First-principles data

Al₃Ti (titanium trialuminide) (No. 139), Al-site Ni (Ni_Al), Al(4d) site in the D0_22 phase; r2SCAN + defect scattering theory (remark: not checked against measurements); residual resistivity in the dilute limit (averaged over directions): 17.6 μΩ cm per at.%; residual resistivity in the dilute limit (along a): 16.2 μΩ cm per at.%; residual resistivity in the dilute limit (along c): 20.2 μΩ cm per at.%
Ni₂Si (dinickel silicide) (No. 62), B interstitial defect (Bᵢ); LAK + defect scattering theory (remark: not checked against measurements); residual resistivity in the dilute limit (averaged over directions): 28.8 μΩ cm per at.%
ZrAl (Cmcm), off-center C on Al's site; PBEsol + defect scattering theory (remark: not checked against measurements); residual resistivity in the dilute limit (averaged over directions): 47.6 μΩ cm per at.%
TaSi₂ (tantalum disilicide) (No. 180), C substituting for Ta in an off-center position; RPBE + defect scattering theory (remark: not checked against measurements); residual resistivity in the dilute limit (averaged over directions): 63.7 μΩ cm per at.%